Computed values

With DFT-PBEsol, we obtain for a neutral vacancy on the Pd sublattice (site 4 of 4) in TaPd₉Ga₂ (#123) (48-atom simulation cell, with respect to the elemental phases) a ΔE_f of 1.92 eV. With DFT-PBEsol, we obtain for the (0 1 0) surface of La₅CoAu₂ (#55) (t_film = 18.6 Å) a surface energy of 0.89 J/m^2. Calculations on the (0 0 1) surface of Li₂O (#136) (t_film = 9.2 Å) with rev-vdW-DF2 yield a theoretical smallest direct gap of 3.101 eV. Calculations on CrRu (#221) with PBEsol+DMFT yield a theoretical band-gap energy of 0.00 eV.